First-principles data

Zr6Cu7Zn16 (space group No. 225), (100) surface plane / r²SCAN (remark: on (100), next to Cu and Zr) / r2SCAN energy of NH3 fragments coadsorbed on neighboring sites: -1.82 eV
inverse perovskite Eu3PbO, (100) surface plane / r²SCAN (remark: on the Eu2O side of (100), N next to Eu, H to O) / r2SCAN energy of NH3 fragments coadsorbed on neighboring sites: 0.12 eV
Ba4AlSi3 (space group No. 25), (010) surface plane / r²SCAN (remark: on the BaSi side of (010), N next to Ba, H to Si) / r2SCAN energy of NH3 fragments coadsorbed on neighboring sites: -1.65 eV
Ba2MnZn2As2O2 (space group No. 139), (105) surface plane / r²SCAN (remark: on (105), N next to Ba and Mn, H to O) / r2SCAN energy of NH3 fragments coadsorbed on neighboring sites: -1.12 eV
ZrNb5C5 (space group No. 8), (131) surface plane / r²SCAN (remark: on the second side of (131), next to Nb and Zr) / r2SCAN energy of NH3 fragments coadsorbed on neighboring sites: -1.67 eV
Ca2Al3Si (space group No. 166), (0001) surface plane / r²SCAN (remark: on (0001), N next to Al and Ca, H to Ca and Si) / r2SCAN energy of NH3 fragments coadsorbed on neighboring sites: -0.99 eV
Hf2MoTl (space group No. 225), (110) surface plane / r²SCAN (remark: on (110), next to Hf and Mo) / r2SCAN energy of NH3 fragments coadsorbed on neighboring sites: -2.74 eV
La4AuGe3 (space group Pmm2), (001) surface / r²SCAN (remark: on the first side of (001), N next to La, H to Au) / r2SCAN energy of NH3 fragments coadsorbed on neighboring sites: -1.41 eV
Hf4NbN4 (space group I4/m), (310) surface / r²SCAN (remark: on (310), next to Hf and Nb) / r2SCAN energy of NH3 fragments coadsorbed on neighboring sites: -1.64 eV
Ni2TiGe (space group No. 225), (110) surface plane / r²SCAN (remark: on (110), N next to Ti, H to Ni and Ti) / r2SCAN energy of NH3 fragments coadsorbed on neighboring sites: -1.68 eV
Ca2Ga2O5 (space group Ima2), (010) surface / r²SCAN (remark: on (010), N next to Ga, H to O) / r2SCAN energy of NH3 fragments coadsorbed on neighboring sites: -1.39 eV
La4Sb2O (space group I4/mmm), (001) surface / r²SCAN (remark: on (001), next to La) / r2SCAN energy of NH3 fragments coadsorbed on neighboring sites: -1.01 eV
tetra-auricupride (CuAu), (101) surface plane / r²SCAN (remark: on (101), next to Au and Cu) / r2SCAN energy of NH3 fragments coadsorbed on neighboring sites: 0.72 eV
HfZnGe2 (space group No. 129), (001) surface plane / r²SCAN (remark: on the Ge side of (001), N next to Ge and Hf, H to Ge) / r2SCAN energy of NH3 fragments coadsorbed on neighboring sites: 0.07 eV
NaGdGa4 (space group No. 187), (0001) surface plane / r²SCAN (remark: on the Na side of (0001), N next to Na, H to Ga) / r2SCAN energy of NH3 fragments coadsorbed on neighboring sites: -0.33 eV
Ca3InO (space group Pm-3m), (100) surface / r²SCAN (remark: on the Ca2O side of (100), N next to Ca, H to O) / r2SCAN energy of NH3 fragments coadsorbed on neighboring sites: -0.13 eV